DFT results

Within r2SCAN+U and HSE06, MnCrTi(PO4)3 (space group R3c) is found to have a highest electromechanical coupling k² in the thickness-shear mode of 0.2 %, a thin-film piezo coefficient e31f (max.) of 0.08 C m⁻² and a highest figure of merit for piezoelectric energy harvesting of 0.07 GPa.